Calculated properties

- TiMoN in I-4m2, biaxially strained by +0.8% in the (001) plane: DFT (r2SCAN) density of states within about 0.2 eV of the Fermi level 0.492 states/eV per atom, energy relative to the unstrained cell 2.050 meV/atom, mean in-plane stress, positive in tension 3.345 GPa